{"compound": "lapieite (CuNiSbS3)", "system": "temperature: 600, carriers: electrons, doping: 19", "method": "AMSET, without screening, in r2SCAN with spin-orbit coupling", "mobility of electrons at 600 K by AMSET [cm²/(V s)]": 9, "Seebeck coefficient with 10¹⁹ electrons per cm³ at 600 K by AMSET [μV/K]": -498, "peak power factor with electrons at 600 K by AMSET [μW/(cm K²)]": 14.4}